- reaction [MoO2(C2HO4)2(H2O)](aq) ⇌ [MoO2(C2H2O4)(C2O4)(OH)]⁻(aq) + H⁺(aq), ligand, in any protonation state: oxalate: ωB97M-V/SMD//B3LYP-D4 with 12 explicit outer waters (remark: this method missed its lab check; the method's mean absolute error on like measurements is 1.6 log units) acidity constant pK_a at 25 °C -4.0, ΔrG⦵(25 °C) -22.8 kJ/mol
- glassy Ta2O5, one Kr atom, at one cell's lowest site, centred 2.34 Å from the nearest atom of the undisturbed glass, closest contact Kr to O 2.70 Å: PBE0-D3(BJ) on r2SCAN+rVV10 geometries (remark: not checked against measurements; a learned potential made the glass) solution energy (relative to the free gas, negative if bound) 1.11 eV
- a bilayer of GaSe-type GaInSe2 (Se-Ga-In-Se from the bottom) midway between AbbA BaaB and AbbA CbbC stacking, sites lettered from the bottom, anions in capitals: optB86b-vdW (remark: not checked against measurements) electrostatic potential difference (vacuum above minus vacuum below) -393.4 mV
- amorphous In-Zn-O with In:Zn = 2:1, O atom (bonded to 4 In; 3.82 Å from the defect) at interstitial H (charge +1; as a hydroxyl; nearest metals In at 2.6 Å, In at 2.6 Å, In at 2.9 Å, In at 3.4 Å and In at 3.5 Å): DFT-r2SCAN (remark: not checked against measurements; a learned potential made the glass; without the cell's charged background, about 0.2 eV higher per unit of positive charge; with the core hole its sign may differ) O 1s binding energy shift in the initial-state approximation, relative to the O mean in the pristine film -0.24 eV, initial-state contribution to the O 1s binding energy shift, referenced to the same atom with no defect present -0.03 eV
- layered hexagonal (held flat) AlN with Ca on 16.7% of the cation sites and Hf on 16.7% of the cation sites, clamped to the wurtzite phase's (0001) plane at +3% biaxial strain, one quasi-random Al32Ca8Hf8N48 cell: DFT-r2SCAN (remark: not checked against measurements) unit-cell dimension a 3.402 angstrom, cell length c 4.507 angstrom
- α-cristobalite SiO2(101) with 4.9 single silanols per nm², C atom (in C4H10InO3; bonded to 3 H and C; one of 2 alike) of the adsorbed product of the step O-InEt2* + O3 → O-InEt(OOOEt)* (earlier: InEt3 binds at O-H and loses Et as C2H6), coverage 0.61 per nm²: PBEsol ΔSCF on r2SCAN+rVV10 geometries (remark: its lab check passed, but had no case like this; the product may have lower forms) BE(C 1s) relative to E_vac of the surface prior to adsorption (single-line experimental calibration) 290.30 eV
- bare cubic TaN(100), distorted, C atom (bonded to H and 2 C, and to Ta of the surface; C-C 1.37 to 1.48 Å, C-surface Ta 2.82 Å; one of 4 alike) of intact adsorbed benzene, coverage 0.65 per nm²: PBEsol ΔSCF on r2SCAN+rVV10 geometries (remark: its lab check passed, but had no case like this; the thin slab distorts; the surface is metastable, as it has a lower form; the slab is probably too thin, so it may be 0.4 eV off) C 1s core-level binding energy (CLBE, Fermi-level reference, aligned to one measured peak) 284.62 eV
- product-side complex in the gas-phase protolytic ligand exchange RhCl2I + HI → RhClI2 + HCl, triplet: ωB97X-D3(BJ) separation of the hydrogen and chlorine atoms between which the reaction forms a bond 1.30 angstrom, Mayer bond order of the H–Cl bond formed in the reaction 0.90